Q: What does GGA-PBEsol give for Ta4RuCo7 (space group P2/m) (under biaxial strain of -1.2% in the (001) plane)?
A: The longest Co–X distance (X = first-shell neighbor) is 2.851 Å and the relative change in the (001) interplanar spacing is 1.174 %.

Task: estimate the GGA-PBEsol result for InSnSb (space group P63mc).
Answer: atomic volume 28.7 Å^3/atom

Task: estimate the HSE result for Ga2SeTe2 (space group Imm2).
Answer: unit-cell edge length a 4.148 Å, cell length b 12.21 Å, c lattice constant 5.993 Å, density 5.184 g cm⁻³, average nearest-neighbour interatomic distance 2.473 Å and shortest Te nearest-neighbour distance 2.650 Å

Q: What does r²SCAN-L give for HfNi3Si4 (space group Pm)?
A: The atomic volume is 13.7 Å^3/atom.